DFT results

1. YBiO3 (P3m1, #156), 1 + 1 superlattice: SevenNet-0 (machine-learned potential) Debye temperature from elastic constants 284.2 K
2. Lu2NiIrAl4 (C2/m, #12), 2 + 2 superlattice: SG4 calculated electronic band gap 0.00 eV
3. NiPtO4 (P-3m1, #164), 1 + 1 superlattice: rVV10 atomic volume 11.1 Å³ per atom
4. Ti2SeS (P-3m1), 4 + 4 superlattice: PET-OMat-S (machine-learned potential) atomic volume 16.0 Å³ per atom
5. Cs2Pb2AsP (R3m, #160), 1 + 1 superlattice: DFT-LDA calculated electronic band gap 0.54 eV
6. MnVFeSi (F-43m, #216), 1 + 1 superlattice: SevenNet-0 (machine-learned potential) (remark: not the ground state) ν_VRH 0.432
7. NaCl-type gallium telluride: HSE (remark: doubtful: it includes the strain energy of another functional's geometry) formation energy -0.24 eV per atom [experiment: GaTe (C2/m): formation enthalpy -78.8 kJ/mol (298 K, calorimetry)]
8. Ba2Sr2SeSTe2 (Pm, #6), 2 + 2 superlattice: MS1 mh* (harmonic average over directions) 0.517 m0